With rev-vdW-DF2, we obtain for the reaction Ti(N(CH3)2)(Cp)* → Ti(Cp)* + N(CH3)2* on Al-terminated γ-TiAl(110) (remark: this method missed its lab check) an activation barrier relative to the adsorbed reactant of 0.97 eV. With r²SCAN, we obtain for a Ga atom (bonded to 4 O; 3.56 Å from the defect) at interstitial H (charge +1; as a hydroxyl; nearest metals Ga at 2.3 Å, Zn at 2.5 Å, Zn at 2.6 Å, Ga at 2.6 Å and Zn at 2.8 Å) in amorphous phase of InGaZnO₄ (270 K/ps quench) (remark: such values missed their lab check; a learned potential made the glass; includes a lasting rearrangement of the glass) a ⁷¹Ga C_Q of 19.4 MHz and an EFG asymmetry parameter η of 0.58.